With DFT-PBEsol, we obtain for the rhombohedral B₂PSb (112̄0) surface [No. 160] (t_film = 10.4 Å) an E_vac − EF of 4.72 eV.
Calculations on a Sr_Rb center (5-fold site) in monoclinic Rb₂SiS₃ [No. 12] (sublattice concentration 1/12) with PET-OMat-S (machine-learned potential) yield a substitutional energy of -0.66 eV.
With DFT (r2SCAN), we obtain for Si substituting for Sb in CoNi2Sb [P4/mmm] (1 in 8) a substitutional energy of -1.08 eV.
Calculations on the cubic Ti-Ir-Zn-Ga compound TiIrZnGa (110) surface [No. 216] (t_film = 10.8 Å) with DFT-PBEsol yield a surface energy σ of 1.71 J/m2.
Calculations on SnGeTe3 [Ima2] with HISS (remark: doubtful: it relaxed to a cell whose proportions differ from the given one's by over 8%) yield a density of states N(E) averaged over approximately EF ± 0.4 eV of 0.108 states/eV per atom.
Calculations on a Se_Br center in rhombohedral KIBr₂ [No. 166] (sublattice concentration 1/14) with DFT-PBEsol yield a substitutional energy of 1.87 eV.
With DFT (r2SCAN), we obtain for tetragonal La-Co-Bi compound La₃CoBi [No. 140] an E_form of -0.55 eV per atom.
Calculations on the monoclinic barium bismuth sulfide Ba₄Bi₂S (001) surface [No. 12] (t_film = 8.4 Å) with hybrid DFT (HSE06) yield a mean nearest-neighbor separation of 3.215 Å, a slab thickness between the outermost nuclei of 5.921 Å and a closest atom–atom distance of 3.137 Å.
Calculations on cubic hafnium gold nitride Hf₃AuN [No. 221] with DFT (r2SCAN) yield a unit cell dimension a of 4.385 Å, a density of 14.70 g/cm³, a mean nearest-neighbor separation of 2.374 Å and a mean bond length at the Hf site for 2-fold coordination of 2.193 Å.
Calculations on TiTaNi2AlSi3 [Pmm2] with MACE-MPA-0 (machine-learned potential) (remark: doubtful: the cell and its end members may not have kept one structure) yield a mixing energy relative to TiTaNi₂Al₄ and TiTaNi₂Si₄ in the Pmm2 structure of -3.315 meV atom⁻¹.
With hybrid DFT (HSE06), we obtain for the tetragonal Mn-Ag-Al compound MnAgAl₂ (110) surface [No. 123] (t_film = 7.9 Å) a total magnetic moment per atom of 0.86 μ_B/atom.
Calculations on tetragonal Mg-Ta-Os compound MgTaOs₂ [No. 123] with DFT (r2SCAN) yield a bulk elastic modulus of 210 GPa.
With DFT-PBEsol, we obtain for Sr substituting for Ba in Ba2ScPd4Sb3 [C222] (1 in 6) a substitutional energy of 0.03 eV.
Calculations on monoclinic SbNS [No. 14] with rev-vdW-DF2 yield a unit cell dimension a of 8.606 Å, a cell length b of 4.766 Å, a c lattice constant of 8.763 Å, a density of 3.141 g/cm³, a mean nearest-neighbor separation of 2.009 Å and a β (conventional cell) of 99.06 degrees.
With DFT-PBEsol, we obtain for the orthorhombic Al₂InAsSb₂ (010) surface [No. 44] (t_film = 12.9 Å) a surface energy σ of 0.62 J/m2.
Calculations on the (0001) surface of Ti6Bi2N [P-3m1] (4.8 Å film) with hybrid DFT (HSE06) (remark: doubtful: it includes the strain energy of another functional's geometry) yield a surface energy σ of 1.50 J/m2.